Formula, System, Functional, Remark, B-H distance in the transition state (breaking bond) [Å], Magnitude of the transition state's imaginary frequency (rigid slab) [cm-1], Net Bader charge on the adsorbate in the transition state [e], Zero-point correction to the forward barrier [eV]
BH3* → BH2* + H* on Mo(321) precovered with 16.2 B/nm², slab cell with a surface area of 1.11 nm², rev-vdW-DF2, "the barrier may be too high, as the path starts above the reactants' lowest state; the surface itself rearranges; the layer rearranges into a higher form than its reference, and a lower one may exist; the search may have missed a lower arrangement of the layer", 1.82, 393, -0.88, -0.09